Simulation summary

* Pb₃S₂Se (#71): GGA-PBEsol ΔEf -0.54 eV/atom